Simulation summary

- adsorbed CH3C(CH)CHC(CH2)CH3 on Ru(0001): rev-vdW-DF2 net adsorbate charge (Bader partitioning of the electron density) -0.73 e, adsorbate-induced work function change, one adsorbate per 1.02 nm² -1.07 eV, highest harmonic wavenumber of the adsorbate 3020 cm^-1
- tailed-C7 adsorbed on Mo(321), tailed-C7: a ring of six bare carbon atoms with a seventh on it: rev-vdW-DF2 net adsorbate charge (Bader partitioning of the electron density) -3.44 e, adsorbate-induced work function change, one adsorbate per 1.11 nm² 0.16 eV, highest harmonic wavenumber of the adsorbate 1102 cm^-1